Simulation summary

Crystal & Method & Remark & Result \\
\hline
amorphous Co70B25W5 & r2SCAN & a learned potential made the glass & harmonic heat capacity (500 K) 0.440 J/(g K); harmonic heat capacity (600 K) 0.448 J/(g K) \\
an amorphous solid of 37.5% Li, 12.5% P, 50.0% S by atoms & r2SCAN+rVV10 & a learned potential made the glass & harmonic heat capacity (500 K) 1.04 J/(g K); harmonic heat capacity (600 K) 1.06 J/(g K) \\
amorphous Sb55Ge10Te26Se9 & r2SCAN+rVV10 & a learned potential made the glass & harmonic heat capacity (500 K) 0.216 J/(g K); harmonic heat capacity (600 K) 0.216 J/(g K) \\
a-Zr₁₈Hf₈.₇La₈O₆₅.₃ & r2SCAN+rVV10 & a learned potential made the glass & harmonic heat capacity (100 K) 0.154 J/(g K); harmonic heat capacity (150 K) 0.231 J/(g K); harmonic heat capacity (200 K) 0.290 J/(g K); harmonic heat capacity (250 K) 0.333 J/(g K); harmonic heat capacity (300 K) 0.363 J/(g K); harmonic heat capacity (400 K) 0.401 J/(g K) \\
a-Ti₂₂.₃Ge₁₁O₆₆.₇ & r2SCAN+rVV10 & a learned potential made the glass & harmonic heat capacity (100 K) 0.233 J/(g K); harmonic heat capacity (150 K) 0.363 J/(g K); harmonic heat capacity (200 K) 0.466 J/(g K); harmonic heat capacity (250 K) 0.546 J/(g K); harmonic heat capacity (300 K) 0.607 J/(g K); harmonic heat capacity (400 K) 0.689 J/(g K) \\
amorphous Zn41In38Sn21 oxide & r2SCAN+rVV10 & a learned potential made the glass & harmonic heat capacity (100 K) 0.184 J/(g K); harmonic heat capacity (150 K) 0.265 J/(g K); harmonic heat capacity (200 K) 0.326 J/(g K); harmonic heat capacity (250 K) 0.371 J/(g K); harmonic heat capacity (300 K) 0.402 J/(g K); harmonic heat capacity (400 K) 0.441 J/(g K) \\
amorphous WNi alloy (atomic ratio W:Ni = 67:33) & r2SCAN & a learned potential made the glass; some cells are partly ordered & harmonic heat capacity (100 K) 0.116 J/(g K); harmonic heat capacity (150 K) 0.143 J/(g K); harmonic heat capacity (200 K) 0.155 J/(g K); harmonic heat capacity (250 K) 0.162 J/(g K); harmonic heat capacity (300 K) 0.166 J/(g K); harmonic heat capacity (400 K) 0.170 J/(g K) \\
amorphous Ge37As23Se40 & r2SCAN+rVV10 & a learned potential made the glass & harmonic heat capacity (100 K) 0.222 J/(g K); harmonic heat capacity (150 K) 0.269 J/(g K); harmonic heat capacity (200 K) 0.292 J/(g K); harmonic heat capacity (250 K) 0.305 J/(g K); harmonic heat capacity (300 K) 0.312 J/(g K); harmonic heat capacity (400 K) 0.319 J/(g K) \\
amorphous FeZrSc alloy (atomic ratio Fe:Zr:Sc = 69:19:12) & r2SCAN & a learned potential made the glass & harmonic heat capacity (100 K) 0.249 J/(g K); harmonic heat capacity (150 K) 0.320 J/(g K); harmonic heat capacity (200 K) 0.354 J/(g K); harmonic heat capacity (250 K) 0.371 J/(g K); harmonic heat capacity (300 K) 0.382 J/(g K); harmonic heat capacity (400 K) 0.393 J/(g K) \\
a-Nb₈.₈Pb₅.₄Te₁₉.₅O₆₆.₃ & r2SCAN+rVV10 & a learned potential made the glass & harmonic heat capacity (500 K) 0.410 J/(g K); harmonic heat capacity (600 K) 0.423 J/(g K) \\
a-Al₂₉.₈Sr₁₂.₈O₅₇.₄ & r2SCAN+rVV10 & a learned potential made the glass & harmonic heat capacity (100 K) 0.235 J/(g K); harmonic heat capacity (150 K) 0.361 J/(g K); harmonic heat capacity (200 K) 0.465 J/(g K); harmonic heat capacity (250 K) 0.547 J/(g K); harmonic heat capacity (300 K) 0.612 J/(g K); harmonic heat capacity (400 K) 0.700 J/(g K) \\
amorphous Hf55Sc45 oxide & r2SCAN+rVV10 & a learned potential made the glass & harmonic heat capacity (100 K) 0.138 J/(g K); harmonic heat capacity (150 K) 0.216 J/(g K); harmonic heat capacity (200 K) 0.278 J/(g K); harmonic heat capacity (250 K) 0.324 J/(g K); harmonic heat capacity (300 K) 0.357 J/(g K); harmonic heat capacity (400 K) 0.398 J/(g K) \\
amorphous FeCoP alloy (atomic ratio Fe:Co:P = 55:21:24) & r2SCAN & a learned potential made the glass & harmonic heat capacity (500 K) 0.473 J/(g K); harmonic heat capacity (600 K) 0.479 J/(g K) \\
a-Ti₁₉Zr₁₁.₈Al₃O₆₆.₂ & r2SCAN+rVV10 & a learned potential made the glass & harmonic heat capacity (500 K) 0.700 J/(g K); harmonic heat capacity (600 K) 0.727 J/(g K) \\
a-SiBN:H (52 at.% Si, 7 at.% B, 23 at.% N and 18 at.% H, mass density 2.011 g cm⁻³) & r2SCAN+rVV10 & a learned potential made the glass & harmonic heat capacity (100 K) 0.277 J/(g K); harmonic heat capacity (150 K) 0.452 J/(g K); harmonic heat capacity (200 K) 0.597 J/(g K); harmonic heat capacity (250 K) 0.714 J/(g K); harmonic heat capacity (300 K) 0.807 J/(g K); harmonic heat capacity (400 K) 0.941 J/(g K) \\
a-SbSe (atomic ratio Sb:Se = 24:76) & r2SCAN+rVV10 & a learned potential made the glass & harmonic heat capacity (500 K) 0.276 J/(g K); harmonic heat capacity (600 K) 0.277 J/(g K) \\
a-Hf₁₅.₂Si₁₂.₁Al₇.₃O₆₅.₅ & r2SCAN+rVV10 & a learned potential made the glass & harmonic heat capacity (500 K) 0.490 J/(g K); harmonic heat capacity (600 K) 0.514 J/(g K) \\
a-C:H (73 at.% C and 27 at.% H, mass density 2.692 g cm⁻³) & r2SCAN+rVV10 & a learned potential made the glass; the glass is under strong stress & harmonic heat capacity (500 K) 1.38 J/(g K); harmonic heat capacity (600 K) 1.62 J/(g K) \\
amorphous As29Se38Te33 & r2SCAN+rVV10 & a learned potential made the glass & harmonic heat capacity (500 K) 0.262 J/(g K); harmonic heat capacity (600 K) 0.263 J/(g K) \\
a-GeTeSe (atomic ratio Ge:Te:Se = 26:39:35) & r2SCAN+rVV10 & a learned potential made the glass & harmonic heat capacity (100 K) 0.191 J/(g K); harmonic heat capacity (150 K) 0.221 J/(g K); harmonic heat capacity (200 K) 0.236 J/(g K); harmonic heat capacity (250 K) 0.243 J/(g K); harmonic heat capacity (300 K) 0.248 J/(g K); harmonic heat capacity (400 K) 0.253 J/(g K) \\
amorphous FeCoWB alloy (atomic ratio Fe:Co:W:B = 50:31:9:10) & r2SCAN & a learned potential made the glass; some cells are partly ordered & harmonic heat capacity (500 K) 0.373 J/(g K); harmonic heat capacity (600 K) 0.378 J/(g K) \\
a-AsS (atomic ratio As:S = 24:76) & r2SCAN+rVV10 & a learned potential made the glass & harmonic heat capacity (500 K) 0.563 J/(g K); harmonic heat capacity (600 K) 0.571 J/(g K) \\
a-Zn₂₀.₈Ge₁₂.₅In₈.₃O₅₈.₃ & r2SCAN+rVV10 & a learned potential made the glass & harmonic heat capacity (100 K) 0.214 J/(g K); harmonic heat capacity (150 K) 0.303 J/(g K); harmonic heat capacity (200 K) 0.371 J/(g K); harmonic heat capacity (250 K) 0.421 J/(g K); harmonic heat capacity (300 K) 0.459 J/(g K); harmonic heat capacity (400 K) 0.508 J/(g K) \\
a-Si–B–Al–O–N (26 at.% Si, 11.8 at.% B, 4.2 at.% Al, 22 at.% O and 36 at.% N) & r2SCAN+rVV10 & a learned potential made the glass & harmonic heat capacity (500 K) 1.03 J/(g K); harmonic heat capacity (600 K) 1.11 J/(g K) \\
a-Si₂₀.₁B₁₀.₇Na₈.₇O₆₀.₆ & r2SCAN+rVV10 & a learned potential made the glass & harmonic heat capacity (500 K) 1.05 J/(g K); harmonic heat capacity (600 K) 1.12 J/(g K) \\
a-Hf–Mg–Sr–O–N (29.1 at.% Hf, 4.4 at.% Mg, 2.9 at.% Sr, 59.8 at.% O and 3.8 at.% N) & r2SCAN+rVV10 & a learned potential made the glass & harmonic heat capacity (500 K) 0.340 J/(g K); harmonic heat capacity (600 K) 0.351 J/(g K) \\
a-Ta₁₄.₂Zr₁₀.₆Al₇.₄O₆₇.₈ & r2SCAN+rVV10 & a learned potential made the glass & harmonic heat capacity (500 K) 0.452 J/(g K); harmonic heat capacity (600 K) 0.469 J/(g K) \\
amorphous Zr76La24 oxide & r2SCAN+rVV10 & a learned potential made the glass & harmonic heat capacity (100 K) 0.173 J/(g K); harmonic heat capacity (150 K) 0.266 J/(g K); harmonic heat capacity (200 K) 0.336 J/(g K); harmonic heat capacity (250 K) 0.387 J/(g K); harmonic heat capacity (300 K) 0.422 J/(g K); harmonic heat capacity (400 K) 0.467 J/(g K) \\
a-AsTeSe (atomic ratio As:Te:Se = 13:63:24) & r2SCAN+rVV10 & a learned potential made the glass & harmonic heat capacity (500 K) 0.226 J/(g K); harmonic heat capacity (600 K) 0.227 J/(g K) \\
a-Hf₁₇.₅Y₉.₁La₆.₆Al₃.₃O₆₃.₅ & r2SCAN+rVV10 & a learned potential made the glass & harmonic heat capacity (500 K) 0.378 J/(g K); harmonic heat capacity (600 K) 0.390 J/(g K) \\
a-Hf₁₇.₇Zr₁₅.₇O₆₆.₇ & r2SCAN+rVV10 & a learned potential made the glass & harmonic heat capacity (500 K) 0.395 J/(g K); harmonic heat capacity (600 K) 0.408 J/(g K) \\
amorphous CoFeGaB alloy (atomic ratio Co:Fe:Ga:B = 55:22:8:15) & r2SCAN & a learned potential made the glass & harmonic heat capacity (500 K) 0.458 J/(g K); harmonic heat capacity (600 K) 0.464 J/(g K) \\